First-principles data

Q: What does HSE06 give for a Li-on-Al substitution (Li_{Al}) in Ga₇AlAs₈ in F4̄3m, no. 216 (ordered alloy) (remark: spin-orbit coupling matters here, and is left out; may be too deep)?
A: The ε(-1/-2) − Ev is 0.35 eV and the Ec − ε(-1/-2) is 1.13 eV.

Task: estimate the DD-RSH-CAM result for a P interstitial (Pᵢ) in rhombohedral barium titanate (remark: a lower state may be missing; this method missed its lab check).
Answer: ε(+3/+2) − Ev 4.04 eV, Ec − ε(+3/+2) 1.15 eV, ε(+2/-1) − Ev 4.46 eV and Ec − ε(+2/-1) 0.73 eV

Task: estimate the G₀W₀@r²SCAN + r²SCAN relaxation energies result for C on Mg's site in MgZn3Se4 in P-43m (an ordered alloy) (remark: the host's gap may be too narrow; not converged with the cell's size; not checked against measurements).
Answer: ε(+2/+1) − Ev 1.31 eV

Task: estimate the r²SCAN+rVV10+SOC result for interstitial H inside the layer in free-standing monolayer GaSe (remark: one charge is never the lowest in HSE06 (negative U); such values missed their lab check).
Answer: ε(+1/0) − Ev 1.52 eV, Ec − ε(+1/0) 1.05 eV, absolute (+1/0) transition level (vacuum level = 0) -4.54 eV, ε(0/-1) − Ev 1.12 eV, Ec − ε(0/-1) 1.45 eV and absolute (0/-1) transition level (vacuum level = 0) -4.94 eV

Task: estimate the HISS result for an As-on-Al substitution (As_{Al}) in aluminum nitride (AlN) (total spin moment of 1 μB in the -3 charge state and 0 μB in the -4 charge state) (remark: one charge is never the lowest (negative U); an unsure charge correction; this method missed its lab check).
Answer: ε(-3/-4) − Ev 6.02 eV and Ec − ε(-3/-4) 0.60 eV

Task: estimate the DD-RSH-CAM result for a P-on-N substitution (P_{N}) in tantalum(V) nitride (Ta₃N₅) in Cmcm, no. 63 (occupying 8f with 4 Ta neighbours at an average 2.12 Å).
Answer: ε(+4/+2) − Ev 1.85 eV, Ec − ε(+4/+2) 0.46 eV, ε(+2/0) − Ev 1.92 eV and Ec − ε(+2/0) 0.39 eV

Q: What does r²SCAN+rVV10 with HSE06 band edges give for a P-on-Cd substitution (P_{Cd}) in Mg₃CdTe₄ in P4̄3m, no. 215 (ordered alloy) (remark: spin-orbit coupling matters here, and is left out; a charge may not be stable; the host's gap may be too narrow)?
A: The ε(-2/-3) − Ev is 2.62 eV and the Ec − ε(-2/-3) is 0.14 eV.

Q: What does DD-r²SCAN give for Na on Zn's site next to a vacancy of O in wurtzite ZnO in P63mc (net spin 1 μB at charge 0 and 0 μB at charge -1) (remark: one charge is never the lowest (negative U))?
A: The ε(0/-1) − Ev is 2.53 eV and the Ec − ε(0/-1) is 0.82 eV.

Q: What does G₀W₀@r²SCAN + r²SCAN relaxation energies give for interstitial Ag in HfZrO4 in Cmmm (remark: a lower state may be missing; less sure for a partly filled d or f shell; the carriers may be the host's own; the host's gap may be too narrow; not converged with the cell's size; not checked against measurements)?
A: The ε(+3/+2) − Ev is 1.01 eV, the ε(+2/+1) − Ev is 1.48 eV and the ε(+1/-1) − Ev is 4.76 eV.

Q: What does r2SCAN give for an extra cobalt atom in a bond-switched, ordinary-density glassy SiO₂ model (ground-state site in each structural model, averaged over models) (remark: not checked against measurements; the glass is a bond-switching model)?
A: The ε(+2/+1) − Ev is 1.83 eV, the ε(+1/0) − Ev is 4.07 eV and the ε(0/-1) − Ev is 4.78 eV.

Q: What does G₀W₀@r²SCAN + r²SCAN relaxation energies give for Si on Zn's site in zinc-blende ZnS in F-43m (remark: the host's gap may be too narrow; not converged with the cell's size; not checked against measurements)?
A: The ε(+2/0) − Ev is 2.58 eV.

Q: What does HISS give for a vanadium-on-Zr substitution in monoclinic zirconia (total spin moment of 2 μB in the -1 charge state and 3 μB in the -2 charge state) (remark: this method missed its lab check)?
A: The ε(-1/-2) − Ev is 4.93 eV and the Ec − ε(-1/-2) is 1.20 eV.

Task: estimate the HSE06 result for the N–vacancy complex (N_{O}–V_{Ga}) in monoclinic gallium oxide (Ga site: 4-fold O coordination, mean distance 1.84 Å, O site: 3-fold Ga coordination, mean distance 1.91 Å, net moment 1 μB (q = +3) and 0 μB (q = +2), metastable geometry for q = +2) (remark: one charge is never the lowest (negative U); the same atoms are lower as another defect; it has rearranged away from the named sites).
Answer: ε(+3/+2) − Ev 1.83 eV and Ec − ε(+3/+2) 2.38 eV

Task: estimate the DD-RSH-CAM result for interstitial Ru in Bi3SbTe6 in R-3m (an ordered alloy) (remark: a lower state may be missing; spin-orbit coupling matters here, and is left out; less sure for a partly filled d or f shell; a charge may not be stable; this method missed its lab check).
Answer: ε(+2/0) − Ev 0.27 eV and Ec − ε(+2/0) 0.30 eV

Q: What does DD-RSH-CAM give for an Ag-on-Si substitution (Ag_{Si}) in silicon carbodiimide nitride (Si₂CN₄) in Aea2, no. 41 (remark: less sure for a partly filled d or f shell; the carriers may be the host's own; a charge may not be stable)?
A: The ε(+3/+2) − Ev is 0.77 eV and the Ec − ε(+3/+2) is 6.69 eV.

Q: What does r²SCAN+rVV10 give for Nb_Pt defect in a free-standing 1T-PtS₂ monolayer (remark: such values missed their lab check)?
A: The ε(+1/0) − Ev is 0.98 eV, the Ec − ε(+1/0) is 1.08 eV, the absolute (+1/0) transition level (vacuum level = 0) is -5.70 eV, the ε(0/-1) − Ev is 2.25 eV, the Ec − ε(0/-1) is -0.18 eV and the absolute (0/-1) transition level (vacuum level = 0) is -4.43 eV.

Task: estimate the DD-RSH-CAM result for Pd on In's site in InAlP2 in P-4m2 (remark: less sure for a partly filled d or f shell).
Answer: ε(+1/0) − Ev 0.37 eV, Ec − ε(+1/0) 2.01 eV, ε(0/-1) − Ev 0.90 eV, Ec − ε(0/-1) 1.48 eV, ε(-1/-2) − Ev 1.59 eV and Ec − ε(-1/-2) 0.79 eV

Q: What does HSE06 give for the Al–B complex (Al_{Si}–B_{Si}) in 4H-silicon carbide (energetically preferred configuration in each charge state) (remark: the pair may not be bound; its two charges lie on unlike sites or axes; not checked against measurements)?
A: The ε(-1/-2) − Ev is 1.02 eV, the shift per unit pressure of the (-1/-2) defect level measured from the valence band edge, ET − EV is -15 meV/GPa and the rate of change with pressure of EC − ET for the (-1/-2) level is 17 meV/GPa.

Task: estimate the r2SCAN result for an extra Ti atom in hydrogenated amorphous silicon carbonitride (SiCN:H) with 21% H (mean over cells' lowest sites) (remark: not checked against measurements; the glass is a bond-switching model; the guest binds to a flaw of the glass in some cells; inside a band).
Answer: ε(+4/+2) − Ev -0.66 eV

Q: What does DD-r²SCAN give for Cu on Ti's site in anatase TiO2 in I41/amd (net spin 2 μB at charge -1 and 1 μB at charge -2)?
A: The ε(-1/-2) − Ev is 1.97 eV and the Ec − ε(-1/-2) is 2.00 eV.

Q: What does HISS give for the B–Mn complex (B_{Si}–Mnᵢ) in silicon (Si) (total spin moment of 5 μB in the +1 charge state and 4 μB in the 0 charge state) (remark: this method missed its lab check)?
A: The ε(+1/0) − Ev is 1.06 eV and the Ec − ε(+1/0) is 0.37 eV.

Q: What does HSE06 give for the As–B complex (As_{N}–B_{Ga}) in gallium nitride (GaN) (total spin moment of 1 μB in the +1 charge state and 0 μB in the 0 charge state)?
A: The ε(+1/0) − Ev is 0.64 eV and the Ec − ε(+1/0) is 2.58 eV.

Task: estimate the r²SCAN with HSE06 band edges + a hydrogenic model with r²SCAN's band mass result for a Gd-on-Zn substitution (Gd_{Zn}) in MgZnO₂ in Pmc2₁, no. 26 (ordered alloy) (remark: the host's gap may be too narrow; this method missed its lab check; 4f levels left out).
Answer: ε(+1/0) − Ev 3.78 eV and Ec − ε(+1/0) 0.08 eV

Task: estimate the HSE06 result for a divacancy (V2) (V_{C}–V_{C}) in carbon (C) in Fd3̄m, no. 227 (total spin moment of 0 μB in the +2 charge state and 1 μB in the +1 charge state).
Answer: ε(+2/+1) − Ev 0.29 eV and Ec − ε(+2/+1) 5.00 eV

Q: What does r2SCAN give for a vacancy of Se in 2H-WSe2 in P63/mmc (net spin 0 μB at charge 0 and 1 μB at charge -1) (remark: this method missed its lab check)?
A: The ε(0/-1) − Ev is 0.97 eV and the Ec − ε(0/-1) is 0.11 eV.

Task: estimate the HSE06 result for the Ge–N complex (Ge_{La}–N_{O}) in A-lanthanum oxide (energetically preferred configuration in each charge state) (remark: not checked against measurements).
Answer: ε(+3/+2) − Ev 1.75 eV

Q: What does r²SCAN with HSE06 band edges give for a Co interstitial (Coᵢ) in GaAl₃P₄ in P4̄3m, no. 215 (ordered alloy) (remark: a lower state may be missing; less sure for a partly filled d or f shell)?
A: The ε(+1/0) − Ev is 1.70 eV, the Ec − ε(+1/0) is 0.61 eV, the ε(0/-1) − Ev is 2.01 eV and the Ec − ε(0/-1) is 0.30 eV.

Task: estimate the HISS result for the F–Hf complex (F_{O}–Hf_{Si}) in low quartz (silica) (μ_tot(q = +1) = 0 μB, μ_tot(q = 0) = 1 μB, q = 0 in a metastable atomic configuration) (remark: it has rearranged away from the named sites; one charge is never the lowest (negative U); this method missed its lab check).
Answer: ε(+1/0) − Ev 7.01 eV and Ec − ε(+1/0) 1.97 eV

Task: estimate the HSEsol result for the F–Lu complex (F_{O}–Lu_{Hf}) in monoclinic hafnium oxide in P2₁/c, no. 14 (energetically preferred configuration in each charge state) (remark: not checked against measurements).
Answer: ε(+1/0) − Ev 0.20 eV, shift per unit pressure of the (+1/0) defect level measured from the valence band edge, ET − EV 10 meV/GPa and rate of change with pressure of EC − ET for the (+1/0) level 1 meV/GPa

Q: What does r²SCAN+rVV10 give for H adatom on free-standing monolayer BiOCl (remark: the same atoms are lower as another defect; such values missed their lab check)?
A: The ε(0/-1) − Ev is 1.69 eV, the Ec − ε(0/-1) is 1.50 eV and the absolute (0/-1) transition level (vacuum level = 0) is -6.02 eV.

Q: What does r²SCAN with HSE06 band edges give for an Ir-on-Sc substitution (Ir_{Sc}) in cubic scandium oxide (8a site, CN = 6 (O), d_avg = 2.12 Å) (remark: spin-orbit coupling matters here, and is left out; less sure for a partly filled d or f shell; an unsure finite-size correction; the host's gap may be too narrow)?
A: The ε(-3/-4) − Ev is 4.76 eV and the Ec − ε(-3/-4) is 0.93 eV.

Q: What does r²SCAN+rVV10 with HSE06 band edges give for an O interstitial (Oᵢ) in Al₄Sb₃As in P4̄3m, no. 215 (ordered alloy) (remark: not converged with the cell's size; a lower state may be missing; spin-orbit coupling matters here, and is left out; a charge may not be stable)?
A: The ε(0/-1) − Ev is 0.55 eV, the Ec − ε(0/-1) is 0.87 eV, the ε(-1/-2) − Ev is 0.62 eV and the Ec − ε(-1/-2) is 0.80 eV.